otherwise clean silicon (001)-(2×1) surface, reaction In(CH3)2* → InCH3* + CH3* (decomposition of an adsorbed fragment; the group's CH3 moves to a surface Si atom that is three or more bonds from its site, and its In atom bonds to a surface Si atom that is two bonds from its site) at the two atoms of one dimer (Si-In(CH3)2 and Si-CH3), in-plane supercell area 2.36 nm² by HSE06-D3(BJ)//r²SCAN+rVV10 (remark: r2SCAN+rVV10 missed its lab check on barriers; the path was followed in a higher electronic state; the surface rearranged as it relaxed) → activation barrier 0.25 eV, reverse barrier 1.68 eV